Crystal	Space group	Case	Functional	Remark	Result	experiment
Ga₃InAs₄	P4̄m2, no. 115	-	DFT (PBEsol)	doubtful: the gap is so narrow that the bands may be crossed or inverted	calculated band gap 0.08 eV	In0.25Ga0.75As (alloy, F-43m): band gap = 1.18 eV (film, strained on GaAs, optical measurement)
Hf2Nb2CN3	P4mm	-	DFT (PBEsol)	-	formation energy -1.39 eV per atom	-
Cu₄Zr₂SiGe₃	Amm2, no. 38	-	DFT (PBEsol)	doubtful: it relaxed to a cell whose proportions differ from the given one's by over 8%	density of states within about 0.4 eV of the Fermi level 0.298 states/eV per atom; shear modulus (Hill average) 50.06 GPa; Young's modulus (Hill average) 134.5 GPa; highest zone-centre vibration of the computed cell 442.9 cm⁻¹; energy of mixing from ZrCu2Si2 and ZrCu2Ge2 in the I4/mmm structure 1.910 meV/atom; Poisson's ratio (Hill average) 0.343	-
SnAuNi	I4/mmm, no. 139	-0.75% strain applied along the [100] axis	SevenNet-0 (machine-learned potential)	-	lowest optical phonon at the zone centre (negative if imaginary) 34.88 cm⁻¹	-
SnGe₃	I4̄2d, no. 122	-	PET-OMAD-S (machine-learned potential)	-	volume 25.5 Å³ per atom	-
Cd₇MgSSe₇	P3m1, no. 156	-	r2SCAN+SOC	-	formation energy -0.85 eV per atom	-
Sb₃GaN₄	P3m1, no. 156	-	N12	-	formation energy 0.49 eV per atom	-
NaGeH₃	R3m, no. 160	-	PET-OMAD-S (machine-learned potential)	-	formation energy -0.02 eV per atom	-
GaLu₃N	Pm3̄m, no. 221	-	SevenNet-0 (machine-learned potential)	-	lowest optical phonon at the zone centre (negative if imaginary) 49.37 cm⁻¹	-
CuAg₇	Fm3̄m, no. 225	-	GFN1-xTB (tight binding)	-	lowest optical phonon at the zone centre (negative if imaginary) 51.65 cm⁻¹	-
AgBa₂	I4/mcm, no. 140	-	HSE06 hybrid DFT	-	bulk modulus 14 GPa	-
MgSnF6	Fm-3m	-	r2SCAN meta-GGA	-	electron effective mass 0.63 electron masses	-